DFT results

The (0001) surface of beta-polonium (12.6 Å film) was studied in HSE06, where its workfunction equals 4.47 eV. A substitutional aluminum impurity at the silicon site (AlSi) in BeSiSb₂ (space group I4̄2d, tetragonal) (1 in 8) was studied in r2SCAN, where its energy of substitution equals -0.28 eV. Within r²SCAN+D3(BJ), a neutral vacancy on the titanium sublattice (VTi) in a sheet of HfTi₂Te₆ (36-atom cell) is found to have a workfunction of 5.44 eV. The (0 0 1) surface of Cs₂CaF₄ (space group I4/mmm, tetragonal) (14.7 Å film) was studied in PBEsol, where its EA equals 0.58 eV. MgLa₂Zn₄In₃ (space group C222, orthorhombic) was studied in r2SCAN, where its lattice parameter a equals 6.347 Å, its length of lattice vector b equals 6.355 Å and its lattice parameter c equals 11.30 Å. The (110) surface of Co2CuAl2 (space group I4/mmm) (4.0 Å film) was studied in vdW-DF2, where its workfunction equals 4.47 eV. Within PBEsol, CSi₇ (space group C2/m, monoclinic) is found to have a mean density of states in a window of roughly ±0.4 eV centred on E_F of 0.423 states/eV per atom. Within optB88-vdW, a neutral vacancy on the zinc sublattice (VZn) (6-fold site) in ordered Mg₀.₅Zn₁.₅SnO₄ (space group C2/m, monoclinic) (28-atom cell, from the pure elements) (remark: doubtful: it includes the strain energy of another functional's geometry) is found to have an E_form of 5.59 eV. A substitutional aluminum impurity at the silicon site (AlSi) in ordered ZnGe₀.₅Si₀.₅As₂ (space group I4̄2m, tetragonal) (1 in 4) was studied in r2SCAN, where its energy of substitution equals -0.56 eV. A substitutional antimony impurity at the germanium site (SbGe) (site 1 of 4) in Sn₃Ge₄Se₂Te₅ (space group Cm, monoclinic) (25% Sb) was studied in HSE06, where its calculated E_LUMO − E_HOMO equals 0.000 eV. A neutral gallium antisite on the silicon site (GaSi) (site 2 of 2) in CuGaSi₂O₆ (space group R3, rhombohedral) (40-atom cell, from the pure elements) was studied in r2SCAN, where its E_form equals 1.86 eV. Within r2SCAN, a neutral vacancy on the magnesium sublattice (VMg) (next to 10 Mg and 2 Zn) in Mg₁₄ZnGa (space group P6̄m2, hexagonal) (48-atom cell) is found to have a mean radial displacement of the defect's first coordination shell (positive outward) of -0.047 Å and a largest displacement of a host atom of 0.165 Å. As substituting for Te in Cs2PdSeTe (space group Cm) (1 in 7) was studied in HSE06, where its lattice parameter a equals 9.055 Å, its length of lattice vector b equals 11.04 Å, its lattice parameter c equals 3.971 Å, its mean dopant-site bond length (CN = 2) equals 2.430 Å and its per-atom volume change ΔV/V_0 equals -0.764 %. A neutral vacancy on the aluminum sublattice (VAl) (10-fold site) in CoAl₆Ge₂ (space group P31m, trigonal) (27-atom cell) was studied in r²SCAN+SOC, where its mean density of states in a window of roughly ±0.4 eV centred on E_F equals 0.293 states/eV per atom. The neutral tellurium self-interstitial (Teᵢ) in HgZn₅Se₃Te₃ (space group P3m1, trigonal) (36-atom cell) was studied in M08-SO, where its calculated largest energy gap near the Fermi level equals 3.261 eV and its calculated E_LUMO − E_HOMO equals 3.261 eV. Within PBEsol, Zr₂PtSi₂Ge (space group Pmn2₁, orthorhombic) is found to have a mean density of states in a window of roughly ±0.4 eV centred on E_F of 0.360 states/eV per atom, a G_H of 68.05 GPa, a Hill-averaged Young's modulus of 178.9 GPa, a Poisson's ratio (Hill) of 0.315, a polycrystalline longitudinal sound velocity of 5.427 km/s and a transverse elastic wave velocity in the polycrystal of 2.823 km/s.